Calculated properties

We ran ωB97M-V/SMD//B3LYP-D4 with no outer waters and a literature proton hydration energy on the aqueous equilibrium [Ru(C2H7NO)2(H2O)2]³⁺ ⇌ [Ru(C2H6NO)(C2H7NO)(H2O)2]²⁺ + H⁺ (ligand, in any protonation state: ethanolamine) (remark: this method missed its lab check; the method's mean absolute error on like measurements is 4.1 log units) and found that its acid ionization constant (pK_a) at 25 °C is -6.4 and its Δ<sub>r</sub>G⦵(25 °C) is -36.7 kJ mol⁻¹.
When the acid dissociation [Mg(C<sub>2</sub>H<sub>3</sub>O<sub>2</sub>)(H<sub>2</sub>O)<sub>5</sub>]⁺ ⇌ [Mg(C<sub>2</sub>H<sub>3</sub>O<sub>2</sub>)(OH)(H<sub>2</sub>O)<sub>4</sub>] + H⁺ in water (ligand, in any protonation state: acetate) is calculated with ωB97M-V/SMD//B3LYP-D4 with no outer waters and a literature proton hydration energy (remark: this method missed its lab check; the method's mean absolute error on like measurements is 4.1 log units), the acid ionization constant (pK_a) at 25 °C is 12.7 and the Δ<sub>r</sub>G⦵(25 °C) is 72.4 kJ mol⁻¹.
We ran ωB97M-V/SMD//B3LYP-D4 with no outer waters and a literature proton hydration energy on the aqueous equilibrium [Sn(C3H2O4)(OH)2(H2O)2] ⇌ [Sn(C3H2O4)(OH)3(H2O)]⁻ + H⁺ (ligand, in any protonation state: malonate) (remark: this method missed its lab check; the method's mean absolute error on like measurements is 4.1 log units) and found that its acid ionization constant (pK_a) at 25 °C is -1.4 and its Δ<sub>r</sub>G⦵(25 °C) is -8.2 kJ mol⁻¹.
We ran PBE0-D3(BJ)/SMD//B3LYP-D4 with no outer waters and a literature proton hydration energy on the aqueous equilibrium [Pt(HSO4)(H2O)3]⁺ ⇌ [Pt(SO4)(H2O)3] + H⁺ (ligand, in any protonation state: sulfate) (remark: the same calculation in ωB97M-V/SMD missed its lab check; the method's mean absolute error on like measurements is 4.1 log units) and found that its acid ionization constant (pK_a) at 25 °C is -6.1.
We ran ωB97M-V/SMD//B3LYP-D4 with 12 explicit outer waters on the loss of H⁺ and H<sub>2</sub>O from aqueous [As(C<sub>6</sub>H<sub>4</sub>O<sub>2</sub>)(OH)<sub>4</sub>]⁻ to give [AsO<sub>3</sub>(C<sub>6</sub>H<sub>5</sub>O<sub>2</sub>)]²⁻ (ligand, in any protonation state: catecholate) (remark: this method missed its lab check; the method's mean absolute error on like measurements is 1.6 log units) and found that its acid ionization constant (pK_a) at 25 °C is 9.2 and its Δ<sub>r</sub>G⦵(25 °C) is 52.4 kJ mol⁻¹.
When the acid ionization of [Ce(C<sub>2</sub>H<sub>5</sub>NO<sub>2</sub>)(OH)(H<sub>2</sub>O)<sub>5</sub>]³⁺ in water to H⁺ and the conjugate base [CeO(C<sub>2</sub>H<sub>5</sub>NO<sub>2</sub>)(H<sub>2</sub>O)<sub>5</sub>]²⁺ (ligand, in any protonation state: glycinate) is calculated with LC-ωPBE-D3(BJ)/SMD//B3LYP-D4 with no outer waters and a literature proton hydration energy (remark: the same calculation in ωB97M-V/SMD missed its lab check; the method's mean absolute error on like measurements is 4.1 log units), the acid ionization constant (pK_a) at 25 °C is -3.8.
We ran r²SCAN-D4/SMD//B3LYP-D4 with no outer waters and a literature proton hydration energy on the aqueous equilibrium [WO2(C2H4O2)2(OH)2] ⇌ [WO2(C2H3O2)2(OH)(H2O)]⁻ + H⁺ (ligand, in any protonation state: acetate) (remark: the same calculation in ωB97M-V/SMD missed its lab check; the method's mean absolute error on like measurements is 4.0 log units) and found that its acid ionization constant (pK_a) at 25 °C is 1.2.
When the formation of [Mg(C<sub>2</sub>H<sub>4</sub>O<sub>7</sub>P<sub>2</sub>)(H<sub>2</sub>O)<sub>4</sub>]²⁻(aq) and H⁺(aq) from [Mg(C<sub>2</sub>H<sub>5</sub>O<sub>7</sub>P<sub>2</sub>)(H<sub>2</sub>O)<sub>4</sub>]⁻(aq) (ligand, in any protonation state: 1-hydroxyethane-1,1-diphosphonate) is calculated with r²SCAN-D4/SMD//B3LYP-D4 with 12 explicit outer waters (remark: the same calculation in ωB97M-V/SMD missed its lab check; the method's mean absolute error on like measurements is 2.6 log units), the acid ionization constant (pK_a) at 25 °C is 5.5.
When [As(C<sub>2</sub>H<sub>3</sub>O<sub>2</sub>)(OH)<sub>2</sub>] = [AsO(C<sub>2</sub>H<sub>3</sub>O<sub>2</sub>)(OH)]⁻ + H⁺ in aqueous solution (ligand, in any protonation state: acetate) is calculated with r²SCAN-D4/SMD//B3LYP-D4 with no outer waters and a literature proton hydration energy (remark: the same calculation in ωB97M-V/SMD missed its lab check; the method's mean absolute error on like measurements is 4.0 log units), the acid ionization constant (pK_a) at 25 °C is 10.5.
When the dissociation of aqueous [RhCl(H₂O)₅]²⁺ into [RhCl(OH)(H₂O)₄]⁺ and H⁺ is calculated with PBE0-D3(BJ)/SMD//B3LYP-D4 with 12 explicit outer waters (remark: the same calculation in ωB97M-V/SMD missed its lab check; the method's mean absolute error on like measurements is 2.2 log units), the acid ionization constant (pK_a) at 25 °C is -0.3.
When the aqueous equilibrium [Ba(C6H5O7)(H2O)5]⁻ + 2 H2O ⇌ [Ba(C6H5O7)(OH)(H2O)6]²⁻ + H⁺ (ligand, in any protonation state: citrate) is calculated with r²SCAN-D4/SMD//B3LYP-D4 with no outer waters and a literature proton hydration energy (remark: the same calculation in ωB97M-V/SMD missed its lab check; the method's mean absolute error on like measurements is 4.0 log units), the acid ionization constant (pK_a) at 25 °C is 18.4.
When [Hf(C<sub>2</sub>H<sub>4</sub>NO<sub>2</sub>)<sub>2</sub>(OH)<sub>2</sub>(H<sub>2</sub>O)] = [Hf(C<sub>2</sub>H<sub>4</sub>NO<sub>2</sub>)<sub>2</sub>(OH)<sub>3</sub>]⁻ + H⁺ in aqueous solution (ligand, in any protonation state: glycinate) is calculated with ωB97M-V/SMD//B3LYP-D4 with 12 explicit outer waters plus a DLPNO-CCSD(T) correction found without them (remark: the same calculation in ωB97M-V/SMD missed its lab check; the method's mean absolute error on like measurements is 1.9 log units), the acid ionization constant (pK_a) at 25 °C is 7.2.